Simulation summary

Calculations on the reaction C2H5S* → C2H5* + S* at a full inhibitor layer of diethyl sulfide (bound by Et2S → C2H5S* + C2H5*; 2.6 per nm²) on pristine Mo(110) (A = 1.54 nm² per cell) with transition-state theory on optB88-vdW//r2SCAN+rVV10 (remark: r2SCAN+rVV10 missed its lab check on layers' densities and losses; other bonds change too; the loss may only thin the layer; the product can fall back, so it assumes a further step that takes 1 s; the products may lie far above their lowest places; the reference surface relaxed to a lower form; with estimated vibrations) yield a log10 of the net rate per site in s⁻¹ at 150 °C, for this reaction in the absence of competing ones of 7.5, a log10 of the net rate per site in s⁻¹ at 250 °C, for this reaction in the absence of competing ones of 6.1, a log10 of the net rate per site in s⁻¹ at 350 °C, for this reaction in the absence of competing ones of 5.1 and a log10 of the net rate per site in s⁻¹ at 450 °C, for this reaction in the absence of competing ones of 4.4.

With transition-state theory on r2SCAN+rVV10, we obtain for the reaction Hf(NEtMe)4 → HfC12H32N4(H)* (in which the surface's O-H bond parts, with what it took from the surface in brackets; Hf(NEtMe)4 = tetrakis(ethylmethylamido)hafnium) at a full inhibitor layer of acetylacetone (enol) (bound by Hacac + OH* → C5H7O2* + H2O; 3.3 per nm²), less one molecule per cell, on amorphous HfO<sub>2</sub> with 6.7 OH per 100 Å² of surface (1.19 nm² periodic slab, gas held at 10 Pa) (remark: not checked against measurements; a product has no bond to the surface, and might desorb; crowded by its periodic images; one patch of a glass that a learned potential made; the product can fall back, so it assumes a further step that takes 1 s; with estimated vibrations) a log10 of the net rate per site in s⁻¹ at 150 °C, for this reaction in the absence of competing ones of -20.9, a log10 of the net rate per site in s⁻¹ at 250 °C, for this reaction in the absence of competing ones of -20.4 and a log10 of the net rate per site in s⁻¹ at 350 °C, for this reaction in the absence of competing ones of -20.1.